Simulation summary

Compound & System & Functional & Remark & Infrared intensity (per cell, field normal to the surface) [km/mol] \\
\hline
hydroxylated α-cristobalite SiO$_2$(101) (single silanols, 4.9 OH/nm²) & band of the O-H stretch of hydrogen-bonded OH bonded to Si (one mode per cell) at the reacting site after the step O-SiMe3* + AlCl3 → O-AlCl2* + SiMe3Cl (earlier: SiMe3(NMe2) binds at O-H and loses NMe2 as HNMe2), in-plane cell area of 1.6 nm² & rev-vdW-DF2 & not checked against measurements; the product may have lower forms & 150 \\